Simulation summary

Task: estimate the B3PW91 result for Pb3S2Te in Immm.
Answer: calculated band gap E_g 1.10 eV

Task: estimate the mBJ result for Mg4Zn3O7 in R-3m ((0001) in-plane biaxial strain of -1%).
Answer: calculated band gap E_g 4.32 eV

Q: What does DD-PBE0 give for CsAgC2 in P42/mmc?
A: The calculated band gap E_g is 4.39 eV.

Q: What does HSEsol give for Ag3BrI2 in Imm2?
A: The calculated band gap E_g is 2.21 eV.

Q: What does DFT-LDA give for HfTi2N3 in C2/m (+1% biaxial strain in the (010) plane, other dimensions held)?
A: The calculated band gap E_g is 0.00 eV.

Task: estimate the DFT (PBEsol) result for Ga2Al6N4Sb3As in Cm (uniaxial strain ε = +1.5% along [010]).
Answer: calculated band gap E_g 0.00 eV

Task: estimate the DFT (PBEsol) result for Cs2PdCdBr6 in I4/mmm.
Answer: calculated band gap E_g 0.41 eV

Q: What does GW (G0W0@r2SCAN) give for RbCaRhF6 in F-43m?
A: The calculated band gap E_g is 6.13 eV.

Task: estimate the HSE06 hybrid DFT result for PtCu6Al7 in P2/m.
Answer: calculated band gap E_g 0.00 eV

Q: What does B3LYP give for In3PAsSb in P3m1 (remark: doubtful: the run may have ended in a false, metastable or unconverged electronic or spin state)?
A: The calculated band gap E_g is 0.00 eV.

Task: estimate the HSE06 hybrid DFT result for W2Ru5Al in Amm2 (lattice fixed to that of W2Ru5Co).
Answer: calculated band gap E_g 0.00 eV

Task: estimate the HSE06 hybrid DFT result for tetragonal WO3 in P4/ncc (+1.5% uniaxial strain along [001]).
Answer: calculated band gap E_g 2.22 eV
Experiment gives unstrained WO3 (phase not stated) a band gap of 2.7 eV (indirect, approximate).

Task: estimate the DFT (PBEsol) result for hematite (Fe2O3) (at a pressure of 2.5 GPa).
Answer: calculated band gap E_g 0.00 eV
As measured, Fe2O3 (α, corundum type, R-3c) at ambient pressure has a band gap of 2.1 eV.

Q: What does PBEsol+DMFT give for FeIr7 in Fm-3m (remark: not the ground state)?
A: The calculated band gap E_g is 0.00 eV.

Q: What does HSE06 hybrid DFT give for VRe in P21/m (+3% shear deformation between [010] and [100])?
A: The calculated band gap E_g is 0.00 eV.

Task: estimate the optPBE-vdW result for MnGaAl3 in Imma (+1.5% biaxial strain parallel to (001), zero out-of-plane strain).
Answer: calculated band gap E_g 0.00 eV

Q: What does HSE06 hybrid DFT give for Pt2Al3 in P-3m1 (+2.25% shear deformation between [0001] and [1-100])?
A: The calculated band gap E_g is 0.00 eV.

Task: estimate the HSE06 hybrid DFT result for Ag2CuSiSe4 in I-42m.
Answer: calculated band gap E_g 0.00 eV

Q: What does PBEsol+D3(BJ) give for CdI2-type SiS2?
A: The calculated band gap E_g is 1.37 eV.

Task: estimate the DFT (PBEsol) result for Mn4Fe3Ni in Fmmm.
Answer: calculated band gap E_g 0.00 eV

Q: What does PBEsol+DMFT give for Ti2SiCrC4 in P3m1 (lattice fixed to that of Ti2SiMoC4)?
A: The calculated band gap E_g is 0.00 eV.

Task: estimate the LAK result for Al2Ga2N3As in P3m1 (uniaxially strained by -3.6% along [0001], zero transverse strain).
Answer: calculated band gap E_g 0.00 eV

Task: estimate the HSE12 result for β-As2Te3 (+2.25% biaxial strain parallel to (0001), zero out-of-plane strain).
Answer: calculated band gap E_g 0.50 eV
Experimentally, unstrained As2Te3 (amorphous) has an optical gap of 0.83 eV (298 K, from (αħω)^1/2 extrapolation).

Q: What does DD-RSH-CAM give for C3H5NO2 in P-1?
A: The calculated band gap E_g is 9.70 eV.

Q: What does SOGGA give for Cu6Sn in R-3m (+1.5% biaxial strain in the (10-10) plane)?
A: The calculated band gap E_g is 0.00 eV.

Task: estimate the PBEsol+D3(BJ) result for SrCd2F6 in C2/m.
Answer: calculated band gap E_g 3.67 eV

Q: What does rVV10 give for C6H10ClNO2 in P-1?
A: The calculated band gap E_g is 4.73 eV.

Q: What does HSE06 hybrid DFT give for W4CoAl3 in Cm (lattice fixed to that of Ti4CoAl3)?
A: The calculated band gap E_g is 0.00 eV.

Q: What does PBE0-1/3 give for Ta4Ir5P5 in I-4 (at a pressure of 6 GPa)?
A: The calculated band gap E_g is 2.85 eV.

Q: What does SOGGA give for NbCrN in P4/nmm ((100) in-plane biaxial strain of +0.8%)?
A: The calculated band gap E_g is 0.00 eV.

Q: What does HSE06 hybrid DFT give for NaPbLaBr6 in P3?
A: The calculated band gap E_g is 4.32 eV.

Q: What does AM05 give for CrPt5P in P4/mmm (spins parallel)?
A: The calculated band gap E_g is 0.00 eV.